First-principles data

1. splitting of surface-bound Al(CH3CH(CH2)CH3)F into adsorbed Al(CH3CH(CH2)CH3) and one fluorine adatom on a NiAl(100) slab terminated by aluminum: RPBE//rev-vdW-DF2 (remark: this method puts whole depositions too far uphill) reaction energy (each species adsorbed separately) -0.55 eV